DFT results

Within isotropic Eliashberg theory in PBEsol, LiAl3 (P63/mmc) is found to have an isotropic Migdal–Eliashberg critical temperature of 1.3 K. Li3Ge (Fm-3m) was studied in isotropic Eliashberg theory in PBEsol, where its isotropic Migdal–Eliashberg critical temperature equals 0.7 K. Within isotropic Eliashberg theory in PBEsol, cubic Sn4P3S (Pm-3m) is found to have an isotropic Migdal–Eliashberg critical temperature of 4.1 K. Within isotropic Eliashberg theory in PBEsol, cubic intermetallic BaZn (Pm-3m) is found to have an isotropic Migdal–Eliashberg critical temperature of 0.9 K. orthorhombic molybdenum gallium germanide (MoGaGe) (Fdd2) was studied in isotropic Eliashberg theory in PBEsol, where its isotropic Migdal–Eliashberg critical temperature equals 0.1 K. orthorhombic strontium rhenium nitride (Sr3ReN4) (Fmm2) was studied in isotropic Eliashberg theory in PBEsol, where its isotropic Migdal–Eliashberg critical temperature equals 3.4 K. Within isotropic Eliashberg theory in PBEsol, tetragonal intermetallic ZnInGa3 (I4mm) is found to have an isotropic Migdal–Eliashberg critical temperature of 3.7 K. L12 HfAl3 (Pm-3m) was studied in isotropic Eliashberg theory in PBEsol, where its isotropic Migdal–Eliashberg critical temperature equals 0.1 K. Within isotropic Eliashberg theory in PBEsol, rhombohedral palladium thallium indium selenide (Pd3TlInSe2) (R-3m) is found to have an isotropic Migdal–Eliashberg critical temperature of 0.2 K. L12 ZrIr3 was studied in isotropic Eliashberg theory in PBEsol, where its isotropic Migdal–Eliashberg critical temperature equals 0.3 K. Within isotropic Eliashberg theory in PBEsol, tetragonal intermetallic Ba2Hg (I4/mmm) is found to have an isotropic Migdal–Eliashberg critical temperature of 0.3 K. Within isotropic Eliashberg theory in PBEsol, SrPtGe (P213) is found to have an isotropic Migdal–Eliashberg critical temperature of 0.0 K.